Computed values

- BrCuKr (space group P4/nmm, No. 129): DD-r²SCANH with spin-orbit coupling DD-r²SCANH Eg(min. direct) − Eg(fundamental) 0.00 eV
- dilithium molybdate (Li2MoO4) (space group Fd-3m, No. 227): DD-r²SCANH with spin-orbit coupling DD-r²SCANH Eg(min. direct) − Eg(fundamental) 0.05 eV
- BaC2O6Zn (space group R-3, No. 148): DD-r²SCANH with spin-orbit coupling DD-r²SCANH Eg(min. direct) − Eg(fundamental) 0.00 eV
- lead uranate (PbUO4) (space group R-3m, No. 166): DD-r²SCANH with spin-orbit coupling DD-r²SCANH Eg(min. direct) − Eg(fundamental) 0.16 eV
- Sr3Be4N4Te (space group P4/nbm): DD-r²SCANH with spin-orbit coupling DD-r²SCANH Eg(min. direct) − Eg(fundamental) 0.27 eV
- CsH3Li2O3 (space group P2_1/m, No. 11): DD-r²SCANH with spin-orbit coupling DD-r²SCANH Eg(min. direct) − Eg(fundamental) 0.00 eV
- 1T-silicon(IV) sulfide: DD-r²SCANH DD-r²SCANH Eg(min. direct) − Eg(fundamental) 0.64 eV
- B2O7Si2 (space group P-3, No. 147): DD-r²SCANH DD-r²SCANH Eg(min. direct) − Eg(fundamental) 0.10 eV